Simulation summary

Compound & System & Theory & Remark & Solute segregation energy, referenced to a substitutional site in bulk Mo (negative values favour segregation) [eV] \\
\hline
Al at a Σ = 13 (510)[001] symmetric tilt GB in body-centred cubic Mo & substituting for Mo 3.0 Å from the boundary plane, one solute atom per 0.76 nm² & r2SCAN & this method missed its lab check & 0.06 \\